Calculations on the rhodium–gold neutral-atom pair in isolation (lowest-energy electronic solution found, interaction potential in units of the bare nucleus–nucleus Coulomb energy) with scalar-relativistic r2SCAN (remark: not checked against measurements) yield a screening function at an interatomic distance of 1.5 Å of 0.000800, a screening function at an interatomic distance of 1.6 Å of 0.000519, a screening function at an interatomic distance of 1.8 Å of 0.000177, a screening function at an interatomic distance of 2 Å of 4.59e-06, a screening function at an interatomic distance of 2.2 Å of -8.06e-05 and a screening function at an interatomic distance of 2.4 Å of -0.000116. With scalar-relativistic r2SCAN, we obtain for the manganese–arsenic neutral-atom pair in isolation (lowest-energy electronic solution found, interaction potential in units of the bare nucleus–nucleus Coulomb energy) (remark: not checked against measurements) a screening function at an interatomic distance of 1.2 Å of 0.00412, a screening function at an interatomic distance of 1.3 Å of 0.00282, a screening function at an interatomic distance of 1.4 Å of 0.00186, a screening function at an interatomic distance of 1.5 Å of 0.00116, a screening function at an interatomic distance of 1.6 Å of 0.000665 and a screening function at an interatomic distance of 1.8 Å of 5.98e-05. Calculations on the sulfur–titanium neutral-atom pair in isolation (lowest-energy electronic solution found, interaction potential in units of the bare nucleus–nucleus Coulomb energy) with scalar-relativistic r2SCAN (remark: not checked against measurements) yield a screening function at an interatomic distance of 0.15 Å of 0.356, a screening function at an interatomic distance of 0.2 Å of 0.272, a screening function at an interatomic distance of 0.25 Å of 0.218, a screening function at an interatomic distance of 0.3 Å of 0.176, a screening function at an interatomic distance of 0.35 Å of 0.140 and a screening function at an interatomic distance of 0.4 Å of 0.113. With scalar-relativistic r2SCAN, we obtain for the neon–ruthenium neutral-atom pair in isolation (lowest-energy electronic solution found, interaction potential in units of the bare nucleus–nucleus Coulomb energy) (remark: not checked against measurements) a screening function at an interatomic distance of 0.5 Å of 0.0693, a screening function at an interatomic distance of 0.6 Å of 0.0452, a screening function at an interatomic distance of 0.7 Å of 0.0302, a screening function at an interatomic distance of 0.8 Å of 0.0211, a screening function at an interatomic distance of 0.9 Å of 0.0152 and a screening function at an interatomic distance of 1 Å of 0.0109.